DFT results

Crystal & Symmetry & System & Functional & Remark & Result \\
\hline
layered hexagonal (held flat) AlN with Zn on 4.17% of the cation sites and Ta on 2.08% of the cation sites & - & stress-free, one quasi-random Al45Zn2TaN48 cell & r²SCAN+rVV10 & - & volume per cation site 19.69 Å³; c/a ratio 1.264 \\
one Cd atom on a free-standing graphene monolayer with a divacancy and 4 substitutional N at its rim & - & - & rev-vdW-DF2 on r²SCAN+rVV10 geometries & not checked against measurements; leaving the opening costs more & barrier to pass through the sheet from where it lands 0.79 eV \\
Cu2O(100) with 5.6 bridging OH per nm² (a model of copper's native oxide) & - & reaction O-H* + RuO4 → O* and (RuO4·H)*, 1.43 nm² cell & r²SCAN+rVV10 & this method missed its lab check on barriers; an electron probably moves on adsorption & activation barrier (from the adsorbed state) 0.61 eV \\
A-La$_2$O$_3$ & - & interstitial H atom, charge 0, spin 1/2, about D3d symmetry, nucleus: La with 7 O at 2.35 to 2.75 Å, 4.81 Å from the atom with the most spin, mean of 6 alike & hybrid DFT (HSE06) & this charge is never the stable one; the isotropic part lacks core polarization & principal ¹³⁹La hyperfine value (smallest in size) 17.8 MHz; principal ¹³⁹La hyperfine value (middle in size) 17.9 MHz; principal ¹³⁹La hyperfine value (largest in size) 27.9 MHz \\
non-polar orthorhombic HfO$_2$ (space group Pbcn) & - & in-plane cell vectors of the polar phase's (111) plane scaled by +2% biaxial strain, own orientation of lowest energy & DFT-PBEsol & not checked against measurements & shortest edge of the pseudocubic cell 4.996 Å; middle edge of the pseudocubic cell 5.176 Å; longest edge of the pseudocubic cell 5.540 Å \\
NbAs & I4$_1$md, no. 109 & unsupported nanowire of diameter 1.02 nm with its axis along [100], made, 16-atom Nb$_8$As$_8$ repeat unit, axial transport at 300 K & PBEsol on rescaled r²SCAN geometries & not checked against measurements; partly reconstructed from the ideal cut; very sensitive to the Fermi level & ballistic conductance 2.10 G₀; ballistic conductance per cross-sectional area 0.202 ×10¹⁵ S/m²; ratio to the bulk's ballistic conductance per area 3.72; ratio to the bulk's conductivity (at the same constant relaxation time) 1.19; share of the ballistic conductance in the majority spin channel 43 % \\
bare Ru(0001) & - & reaction RuO4 → RuO3* + O* at a full inhibitor layer of hexanethiol (bound by HexSH → C6H13S* + ½ H2; 5.7 per nm²), 1.57 nm² cell & optB88-vdW//r²SCAN+rVV10 & not checked against measurements; other bonds change too; the inhibitors move aside, over an unknown barrier; the top may be a constrained point on the way into the layer & transition-state energy (relative to the separated reactants) 0.13 eV; shift of the transition-state energy by the inhibitor (inhibited less uninhibited surface, each at its best site) 4.69 eV \\
amorphous Ta$_2$O$_5$ with 4.7 OH per 100 Å² of surface & - & reaction O-H* + HfCl4 → O-HfCl3* + HCl, at a gas pressure of 10 Pa, in a 1.27 nm² simulation cell & transition-state theory on optB88-vdW//r²SCAN+rVV10 & not checked against measurements; one patch of a glass that a learned potential made; other bonds change too; the slab has a lower form; with estimated vibrations & Arrhenius activation energy of desorption of the gaseous product (250 °C) 0.32 eV; log10 of the rate constant of desorption of the gaseous product in s⁻¹ (250 °C) 12.4 \\